- CaNi2P4 in Fddd, (010) surface, 9.2 Å film: WC average DOS within approximately ±0.2 eV of the Fermi level 0.452 states/eV per atom
- Y3Pd2Zn in P4/mmm, Li substitutional on Pd (LiPd), 1 in every 8 substituted: MACE-MPA-0 (machine-learned potential) substitution energy E_sub 1.77 eV
- PdNiSn, (010)-oriented slab, thickness ≈ 9 Å, indices referred to the ordered cell, Ag substituted for the outermost Pd: vdW-DF-cx average DOS within approximately ±0.2 eV of the Fermi level 0.438 states/eV per atom
- TiFeSi in P-62m, vanadium substitutional on Ti, 1 in every 9 substituted: PBEsol cell parameter a 6.329 Å, lattice constant c 3.253 Å, mean dopant-site bond length (CN = 11) 2.639 Å, relative change in mean atomic volume -0.735 %
- Sr4O3 in P-43m: r²SCAN polycrystalline longitudinal elastic wave velocity v_l 4.207 km s⁻¹, aggregate shear-wave velocity V_S 1.975 km s⁻¹, θ_D^el 221.8 K
- Au4In2Sb in P2_1/m, neutral antisite In on the Sb sublattice (InSb), 28-atom cell, μ_i = μ_i(pure element): HSE06 (remark: doubtful: it includes the strain energy of another functional's geometry) energy of formation -0.35 eV
- TiTaRu4Al2 in P4/mmm, neutral vacant Al site (VAl) (site 2 of 2), 32-atom cell, μ_i = μ_i(pure element): PBEsol energy of formation 5.14 eV
- Cu2GaAsSe4 in I-42m, (100) face, 11.4 Å slab: PBEsol work function φ 5.46 eV
- ZnP2 in Pna21, (100) surface, 9.2 Å film: WC ionization energy 4.95 eV
- paramelaconite (Cu4O3), Be substitutional on Cu (BeCu) (4-fold site), dopant: Be, 6.25%: r²SCAN average DOS within approximately ±0.4 eV of the Fermi level 0.134 states/eV per atom, spin polarisation in the vicinity of the Fermi level -16.85 %, net magnetic moment of the simulation cell (spin only) 6.919 μ_B, largest atomic spin magnetic moment 0.628 μ_B
- Ba2HgO2Br2 in C2/m, (010) face, 8.5 Å slab: r²SCAN+D4 ionization energy 5.42 eV
- Ir2Sn3 in C2/c: r²SCAN V/N 21.8 Å3/atom
- Cd4SnS3Te2 in R3m: PET-OMat-S (machine-learned potential) wavenumber of the lowest-lying optical phonon at the Brillouin zone centre (negative if imaginary) -34.93 1/cm
- ε-Fe5Al8, Sc substitutional on Al (ScAl) (12-fold site), 1 in every 16 substituted: r²SCAN cell parameter a 8.849 Å, mean dopant-site bond length (CN = 12) 2.737 Å, relative change in mean atomic volume 2.832 %
- Ag12SnGeS2O16 in I-4m2: PBEsol alloy formation enthalpy from the I41/amd parent compounds Ag6GeSO8 and Ag6SnSO8 0.326 meV/atom
- Rh2Co3 in P-6m2: PBEsol formation energy from the elements 0.08 eV/atom
- La8Sb5Te in I-4, neutral vacant La site (VLa) (site 1 of 2), 28-atom cell, μ_i = μ_i(pure element): HSE06 (remark: doubtful: it includes the strain energy of another functional's geometry) energy of formation 1.65 eV
- Ga3PAs2 in Cc, (010) face, 5.9 Å slab: PBEsol E_surf 0.82 J m⁻²
- Pt3SeS5 in Cm, two-dimensional crystal, layer number N = 1: N12-SX theoretical E_g^dir 2.800 eV
- NbMoAlC in P6_3mc, vanadium substitutional on Mo, 1 in every 8 substituted: r²SCAN+rVV10 substitution energy E_sub -0.80 eV
- Y2PdGe in Amm2: r²SCAN average DOS within approximately ±0.2 eV of the Fermi level 0.431 states/eV per atom, mean Fermi speed 3.799 10⁵ m/s
- PdTeSe in P2_1/m, neutral vacant Se site (VSe), 48-atom cell, μ_i = μ_i(pure element): MS1 (remark: doubtful: it includes the strain energy of another functional's geometry) energy of formation 0.79 eV
- Mg2Cd3S3Te2 in R3m, (11-20) face, 6.4 Å slab: sX-LDA ionization energy 6.07 eV
- TiCr2 in Fd-3m, Mn substituting for Ti, 1 in 8: PBEsol average DOS within approximately ±0.4 eV of the Fermi level 0.787 states/eV per atom, spin polarisation in the vicinity of the Fermi level 14.16 %, net magnetic moment of the simulation cell (spin only) 1.342 μ_B, largest atomic spin magnetic moment 2.011 μ_B
- hcp Sn: LDA+SOC average DOS within approximately ±0.2 eV of the Fermi level 0.520 states/eV per atom, mean Fermi speed 11.96 10⁵ m/s
- HfRu3C in Pm-3m, neutral C vacancy, 40-atom cell, from the pure elements: PBEsol energy of formation 0.55 eV
- ordered Zr0.8Ti0.2In in P4/mmm, (110) face, 8.7 Å slab: r²SCAN ⟨d_NN⟩ 3.044 Å, distance between the top and bottom atomic planes of the slab 6.904 Å, minimum interatomic distance 2.843 Å
- MgLaRu2Ge2 in P4mm, Ag substitutional on Ru (AgRu), 1 in every 8 substituted: BEEF-vdW (remark: doubtful: it includes the strain energy of another functional's geometry) substitution energy E_sub 1.55 eV
- RhPCl2, As substituting for P in a sheet, 1 in 9: HSE06 substitution energy E_sub 0.54 eV
- V4Cr5 in I4/mmm: PET-OMat-S (machine-learned potential) second-order elastic constant C44 35.55 GPa, Poisson's ratio (Voigt–Reuss–Hill average) 0.372, polycrystalline longitudinal elastic wave velocity v_l 6.401 km s⁻¹, aggregate shear-wave velocity V_S 2.889 km s⁻¹, θ_D^el 420.3 K
- Sr2Pt3AgSn4 in P-4m2, Ni substitutional on Pt (NiPt) (4-fold site), 1 in every 12 substituted: r²SCAN+rVV10 substitution energy E_sub 1.21 eV
- Cu2ZnSnS4 in I-4, Fe substitutional on Zn (FeZn), 1 in every 4 substituted: HSE06 theoretical largest gap near E_F 1.407 eV, theoretical gap between the highest occupied and lowest unoccupied levels 1.407 eV, net magnetic moment of the simulation cell (spin only) 4 μ_B, largest atomic spin magnetic moment 3.527 μ_B